## GaAs, substitutional vanadium on the Ga site, ground-state structure at each charge state q
hybrid DFT (HSE06) results
remark: a charge isn't stable at this strain
change in defect formation energy at +1.5% volumetric strain under hydrostatic deformation, charge state -1, Fermi level at the VBM: -33 meV
ΔEf at +2% biaxial strain in the (001) plane, lowest-energy defect orientation, q = -1, EF = E_VBM: -242 meV